* amorphous SiO2 with 4.1 OH per nm², (tert-butylimido)tris(dimethylamido)tantalum adsorbed, 1.45 nm² cell, gas at 10 Pa: transition-state theory on ωB97M-V//r²SCAN+rVV10 (remark: not checked against measurements; one patch of a glass that a learned potential made; the slab has a lower form) log10(θ) at adsorption-desorption equilibrium for the intact molecule, 250 °C, reactions ignored -3.5
* amorphous HfO2 with 6.7 OH per nm², MoCl5 adsorbed on a full inhibitor layer of 3-hexyne (bound by hexyne + H* → C6H11*; 2.5 per nm²), less one molecule per cell,, 1.19 nm² cell, gas at 10 Pa: transition-state theory on rev-vdW-DF2//r²SCAN+rVV10 (remark: not checked against measurements; one patch of a glass that a learned potential made; with estimated vibrations) log10(θ) at adsorption-desorption equilibrium for the intact molecule, 400 °C, reactions ignored -6.8
* clean W(110) surface, reaction [C3H9O3Si]* + HfCl4 → Cl* + [C3H9O3Si]HfCl3* at a full inhibitor layer of trimethoxy(phenyl)silane (bound by SiPh(OMe)3 → SiC9H13O3* + ½ H2; 1.3 per nm²), 1.48 nm² cell: r²SCAN+rVV10 (remark: not checked against measurements; a lower path may exist; the top may be a constrained point on the way into the layer) saddle-point energy relative to the isolated reactants -0.89 eV
* aqueous species Al(C2O4)(H2O)4⁺, octahedral, singlet, ligand bound by 2 carboxyl O; ligand, in any protonation state: oxalate: B3LYP-D4/C-PCM with no outer waters highest harmonic frequency 3805 cm⁻¹
* reaction of H2O with GeH3(GeH3) in water to give GeH4 and GeH3(OH), undissociated molecules at 1 mol/L in pure water, no explicit solvent: ωB97M-V/C-PCM//B3LYP-D4 (remark: checked against only a few measurements) free-energy change ΔG from reactants to products at 25 °C 4.6 kJ/mol
* interstitial O in amorphous Ga-Zn oxide (Ga:Zn = 2:1), at a site where it rests at charge 0 as a peroxide ion, with O bonded to Ga at 1.89 Å, Zn at 2.10 Å, and O bonded to Ga at 1.95 Å, Zn at 2.16 Å, Zn at 2.22 Å: r2SCAN (remark: a learned potential made the glass; not checked against measurements, and a related check on crystals missed; a single hole may be bound too weakly; one site in one model; includes a lasting rearrangement of the glass) effective correlation energy U_eff -0.75 eV
* gas-phase ion-pair formation e⁻ + SiH3Et → SiH3⁻ + C2H5⁺ + e⁻: CCSD(T)//ωB97X-D3(BJ) (remark: not checked against measurements) thermodynamic threshold (T = 0 K) 10.28 eV
* free-standing monolayer GaTe: dielectric-dependent range-separated hybrid r²SCAN calculated forbidden energy gap 2.83 eV
* RhCl(PF3)2 + SiH2Cl2 → Rh(SiHCl2)(PF3)2 + HCl (silylation, gas phase): ωB97X-D3(BJ) entropy of reaction at 298 K and 1 bar -29.1 J/(mol K), ZPE contribution to the enthalpy of reaction -6.4 kJ/mol
* isolated system of one neutral helium atom and one neutral bromine atom, lowest electronic state found, spin-unrestricted: scalar-relativistic r²SCAN ⟨S²⟩ at 2.2 Å 0.75, ⟨S²⟩ at 2.4 Å 0.75, ⟨S²⟩ at 2.6 Å 0.75, ⟨S²⟩ at 2.8 Å 0.75
* C [Fd-3m, no. 227], vacancy neighboring the vacancy, charge 0, spin 1, about C2 symmetry, nucleus: C with 4 C at 1.54 to 1.57 Å, 3.86 Å from the atom with the most spin, mean of 2 alike: PBEsol on HSE06 geometries (remark: the ground state is unsure; may be spin-contaminated) A_iso(¹³C) 7.33 MHz, b(¹³C) (where A∥ = a + 2b) 0.98 MHz, Voronoi spin population of the atom 0.015 electrons
* gaseous MoCl4O in the saturated vapor over solid Mo2O2Cl8, molecular crystal, space group P-1, 1 formula unit per primitive cell: r²SCAN+rVV10//rev-vdW-DF2 (remark: the same calculation in rev-vdW-DF2 missed its lab check on differences between like compounds; melting and decomposition are ignored) vapour-phase mole fraction at the temperature where the vapour pressure reaches 1 Torr 1
* amorphous oxide of Ga and Zn in the atomic ratio 5:1, Ga atom (with a share of the trapped electrons; neighbours O at 1.89, 1.90, 1.95 and 2.10 Å; nearest metal Ga at 2.38 Å; 1.45 Å from the defect) at an O vacancy holding one H (charge -1; as H on metal; the missing O was bonded to 2 Ga and 2 Zn; nearest metals Ga at 1.4 Å, Ga at 1.7 Å, Ga at 2.1 Å, Ga at 3.0 Å and Ga at 3.6 Å): LAK ΔSCF on r²SCAN geometries (remark: not checked against measurements; a learned potential made the glass; metals trap two of the electrons, and in HSE06 such forms are almost never as stable as charge +1; without the cell's charged background, about 0.2 eV higher per unit of positive charge) Ga 2p chemical shift in binding energy, referenced to the average of all Ga sites in the defect-free film -0.88 eV
* clean Mo(110) surface, reaction Hf(NMe2)4 → C8H23HfN4* + H* (by C-H scission; Hf(NMe2)4 = tetrakis(dimethylamido)hafnium) at a full inhibitor layer of acetic acid (bound by AcOH → C2H3O* + O* + ½ H2; 3.9 per nm²), less one molecule per cell,, 1.54 nm² cell: r²SCAN+rVV10 (remark: not checked against measurements) ΔE_rxn (separated reactants → adsorbed products) -2.67 eV
* the reaction AlH(CH3)F* → Al(CH3)F* + H* on Al-terminated RuAl(100): harmonic transition-state theory on r²SCAN+rVV10//rev-vdW-DF2 (remark: the same calculation in rev-vdW-DF2 missed its lab check on barriers) log₁₀ of the forward rate constant k_f (s⁻¹) at 200 °C 0.8, log₁₀ of the forward rate constant k_f (s⁻¹) at 300 °C 3.1, log₁₀ of the forward rate constant k_f (s⁻¹) at 400 °C 4.7, 300 °C reverse rate constant per site at unit coverages, log10(k/s⁻¹) 11.3, log10 of the reactive sticking coefficient at 300 °C 0.0
* isolated Co adatom on one Pd layer pseudomorphic with Ru(0001): PBEsol (remark: the same calculation in r2SCAN+rVV10 missed its lab check on metal adatoms; the added element's arrangement is assumed) E_ads (vs. isolated atom, negative = bound) -3.556 eV
* gas-phase negative ion formation via e⁻ + MoO2Cl → MoOCl⁻ + O: CCSD(T)//ωB97X-D3(BJ) (remark: not checked against measurements; some of this molecule's thresholds have a large triples correction; a ground state's spin is unsure) thermodynamic threshold (T = 0 K) 4.82 eV
* HfZrO4 [Pc, no. 7], C substituting for O, polar orthorhombic phase, Hf and Zr in alternate (001) planes, charge +3, spin 1/2, on the O site with 2 Hf and 2 Zr at a mean 2.19 Å, about C1 symmetry: r²SCAN on HSE06 geometries total carbon spin population 0.56 electrons, total hafnium spin population 0.09 electrons, total oxygen spin population 0.26 electrons, total zirconium spin population 0.09 electrons
* interstitial B at the coincidence interface of NiAl(110) with Si-terminated 3C-SiC(111), one solute atom per 1.16 nm², matched at 10:14 surface cells, rotated by 10.9°, SiC strained by 1.4% and -0.6%: r2SCAN (remark: this method missed its lab check; an idealized interface, with no sites tried inside the SiC; a lower, rearranged form isn't counted; includes a transfer of charge that parted faces wouldn't have) change in Griffith work of interfacial separation per solute atom (Rice-Wang, negative if embrittling), solute on the SiC fracture surface -0.66 eV, change in Griffith work of interfacial separation due to the solute, per unit area, solute on the SiC free surface after cleavage -0.09 J/m²
* amorphous indium gallium zinc oxide with an atomic ratio of In:Ga:Zn = 1:1:4, O atom (neighbours Zn at 1.97 Å (which has 3 O), Zn at 1.99 Å (4 O), In at 2.12 Å (6 O), Zn at 2.15 Å (4 O); H at 2.24 Å; 2.04 Å from the defect) at an O vacancy holding one H (charge -1; as H on metal; the missing O was bonded to 4 Zn; nearest metals Zn at 1.5 Å, Zn at 1.7 Å, In at 2.1 Å, Zn at 2.7 Å and Zn at 3.3 Å): r2SCAN (remark: not checked against measurements; a learned potential made the glass; it may ionize in a larger cell; metals trap two of the electrons, and in HSE06 such forms are almost never as stable as charge +1; without the cell's charged background, about 0.2 eV higher per unit of positive charge; with the core hole its sign may differ) O 1s BE shift (initial state only) vs. mean O BE of the defect-free film -0.45 eV, initial-state O 1s core-level binding energy shift relative to the same atom in the defect-free structure -0.74 eV
* a free-standing (-111) film of 8 cation layers cut from monoclinic (P21/c) ZrO2, in-plane lattice relaxed, with areas as cut, bare: LDA on r²SCAN+rVV10 geometries (remark: not checked against measurements) specific surface energy (mean of both faces) 1.21 J/m², energy with respect to the bulk monoclinic (P21/c) phase 210.1 meV per cation, magnitude of the vacuum-level step across the film 0.00 eV
* clean (100) surface of TiN, pinacolborane adsorbed, 1.16 nm² cell: r²SCAN+rVV10 (remark: not checked against measurements) adsorption energy for molecular (undissociated) adsorption, negative if favorable -1.78 eV
* SiIN(C(CH3)(NCH3))(CH3)* → Me-amd* + SiI* on the Co/Si-terminated CoSi(100) surface, Me-amd: N,N'-dimethylacetamidinate: harmonic transition-state theory on r²SCAN+rVV10//rev-vdW-DF2 (remark: the same calculation in rev-vdW-DF2 missed its lab check on barriers; an adsorbate has partly split; close to its periodic image, so may depend on the cell's size; the slab's lower magnetic state isn't used) log₁₀ of the forward rate constant k_f (s⁻¹) at 200 °C 11.3, log₁₀ of the forward rate constant k_f (s⁻¹) at 300 °C 11.5, log₁₀ of the forward rate constant k_f (s⁻¹) at 400 °C 11.6
* gas-phase dissociative ionization e⁻ + Mg(NH2)(OiPr) → Mg(OiPr)⁺ (rearranged) + NH2 + 2 e⁻: B2GP-PLYP-D3(BJ)//ωB97X-D3(BJ) (remark: not checked against measurements) thermodynamic threshold (T = 0 K) 10.65 eV
* clean C54-TiSi2(001), Mo atom (bonded to 2 O and 2 Cl, and to 2 Si and Ti of the surface) of intact adsorbed MoO2Cl2, coverage 0.64 per nm²: r²SCAN on r²SCAN+rVV10 geometries (remark: the thin slab distorts; the surface is metastable, as it has a lower form; partly dissociated, with a bond stretched by over 18%; at best metastable, as a reacted form is lower) atoms-in-molecules (AIM) charge on Mo in the ground state 0.95 e, Bader charge on Mo in the core-hole state, including the charge of the hole 0.57 e, increase in the adsorbate's Bader electron population with the core hole (an overestimate of the charge transfer) 1.23
* SiC [P63mc], single Shockley stacking fault (2,4) on (0001), 6H polytype, Zhdanov numbers counted towards the Si face: r2SCAN fault energy per unit area 2.3 mJ/m²
* gas-phase reaction Hf(MeCp)2(CH3)2 + Si(OH)2(OSiH3)2 → Hf(OSi(OH)(OSiH3)2)(MeCp)(CH3)2 + MeCpH, second reactant: a molecular model of a geminal silanol; surface modeled: silica; MeCpH: 1-methylcyclopentadiene: ωB97M-V//ωB97X-D3(BJ) Eckart tunneling correction factor for the highest transition state at 100 °C 2.7, Eckart tunneling correction factor for the highest transition state at 200 °C 1.8, Eckart tunneling correction factor for the highest transition state at 300 °C 1.5, Eckart tunneling correction factor for the highest transition state at 400 °C 1.3
* gaseous PdOBr, name: bromooxopalladium: PBE0-D3(BJ)//ωB97X-D3(BJ) (remark: not checked against measurements) VIE 10.05 eV, EA_vert 3.15 eV, EA_ad 3.21 eV, anion VDE 3.28 eV
* the gas-phase dissociation IrCl2(OH) → IrCl2 + OH: B2GP-PLYP-D3(BJ)//ωB97X-D3(BJ) (remark: not checked against measurements; a ground state's spin is unsure) bond cleavage energy at 0 K 2.69 eV
* hydroxylated hexagonal La2O3(0001) (10.0 OH/nm²), surface O atom (bonded to H and 2 La, and to Zr of the adsorbate; donating an H bond to O; 0.1 Å above the adsorbate-free surface's top heavy atom) beside the adsorbed product of the step O-H* + ZrCp(NMe2)3 → O-Zr(C5H5)(NMe2)2* + HNMe2, coverage 0.83 per nm²: r²SCAN ΔSCF on r²SCAN+rVV10 geometries (remark: its lab check passed, but had no case like this; one of several forms of this termination; the surface is metastable, as it has a lower form; the substrate's O line converged slowly; the product may have lower forms; a little less sure, as it converged slowly) O 1s binding energy shift relative to the substrate peak 2.51 eV, relaxation contribution to the O 1s chemical shift with respect to the substrate peak 1.13 eV
* alpha-Al2O3, C substituting for Al, charge +3, spin 1, about C1 symmetry, nucleus: Al with 6 O at 1.84 to 2.03 Å, 2.0 Å from the atom with the most spin: HSE06 (remark: the isotropic part lacks core polarization) isotropic hyperfine parameter a for ²⁷Al -10.7 MHz, ²⁷Al anisotropic hyperfine constant b (A∥ = a + 2b) -0.42 MHz
* InGaZnO4 [P2/m, no. 10], Re substituting for Ga, Ga and Zn ordered in rows, charge +3, spin 1/2, about Cs symmetry, nucleus: In with 6 O at 2.11 to 2.36 Å, 3.72 Å from the atom with the most spin, mean of 2 alike: r²SCAN on HSE06 geometries (remark: the isotropic part lacks core polarization) isotropic hyperfine coupling constant a_iso for ¹¹⁵In 20.5 MHz, b(¹¹⁵In) (A∥ = a + 2b) 1.36 MHz